DFT results

Compound & Theory & Remark & Result \\
\hline
amorphous Hf53Al27Zr20 oxide & r2SCAN with HSE06's shift & a learned potential made the glass & calculated Tauc bandgap Eg 5.39 eV; refractive index at 633 nm 2.030 \\
amorphous As36Se59S5 & r2SCAN with HSE06's shift & a learned potential made the glass & refractive index at 1550 nm 2.896 \\
amorphous Zn0.64Sn0.31Ga0.05O1.33 & DFT-r2SCAN & a learned potential made the glass & static dielectric constant 14.3 \\
amorphous Si-H (48 at.% H, balance Si, mass density 1.769 g cm⁻³) & r2SCAN+rVV10 & a learned potential made the glass & elastic modulus 45.9 GPa; mean nearest-neighbour bond distance 2.338 Å; energy of formation ΔEf 0.163 eV per atom; hydrostatic pressure 1.5 GPa \\
amorphous Ga0.3Si0.11Te0.59 & r2SCAN with HSE06's shift & a learned potential made the glass & refractive index at 1550 nm 3.085 \\
amorphous Sn0.58Zn0.22Hf0.14Si0.06O1.78 & r2SCAN with HSE06's shift & a learned potential made the glass & refractive index at 633 nm 2.016 \\
amorphous Hf0.72La0.18Al0.1O1.86 & DFT-r2SCAN & a learned potential made the glass & static dielectric constant 19.0 \\
amorphous silicon aluminum calcium oxynitride (Al/(Si+Al+Ca) = 0.26, Ca/(Si+Al+Ca) = 0.06, N/(N+O) = 0.45) & r2SCAN+rVV10 & a learned potential made the glass & density (d) 2.866 g/cm^3; elastic modulus 155 GPa; cation coordination number (mean) 4.11; mean nearest-neighbour bond distance 1.785 Å; energy of formation ΔEf -2.14 eV per atom \\
amorphous La0.74Al0.15Zr0.06Hf0.05O1.55 & r2SCAN+rVV10 & a learned potential made the glass & density (d) 6.051 g/cm^3; elastic modulus 84.9 GPa; cation coordination number (mean) 6.22; mean nearest-neighbour bond distance 2.361 Å; energy of formation ΔEf -3.65 eV per atom \\
amorphous silicon aluminum lanthanum oxynitride (Al/(Si+Al+La) = 0.2, La/(Si+Al+La) = 0.12, N/(N+O) = 0.22) & DFT-r2SCAN & a learned potential made the glass & per-atom formation energy -2.581 eV per atom \\
amorphous Sn0.11Ge0.24Te0.27Se0.38 & r2SCAN with HSE06's shift & a learned potential made the glass & refractive index at 1550 nm 3.578 \\
amorphous Ge0.16Sb0.11Se0.73 & r2SCAN with HSE06's shift & a learned potential made the glass & refractive index at 1550 nm 2.729 \\
amorphous Ge0.13Sb0.15Se0.72 & r2SCAN with HSE06's shift & a learned potential made the glass; this method failed a lab check: Tauc gap, between like materials & calculated Tauc bandgap Eg 1.50 eV \\
amorphous Zr0.58Zn0.25Nb0.17O1.84 & r2SCAN with HSE06's shift & a learned potential made the glass & calculated Tauc bandgap Eg 4.42 eV; refractive index at 633 nm 2.183 \\
amorphous Mo0.63Al0.26Ti0.11 & DFT-r2SCAN & a learned potential made the glass & density (d) 7.618 g/cm^3; mean number of nearest neighbours 12.6; mean nearest-neighbour bond distance 2.845 Å; energy of formation ΔEf 0.0457 eV per atom \\
amorphous Zr76Ba17Ti7 oxide & DFT-r2SCAN & a learned potential made the glass & static dielectric constant 20.8 \\